Calculated properties

Calculations on a sheet of BiSb3Se2Te4 (+1.6% uniaxial strain in its plane, at right angles to a shortest lattice vector, other dimensions held) with DFT (PBE) yield a conduction band minimum below the vacuum level of 4.43 eV.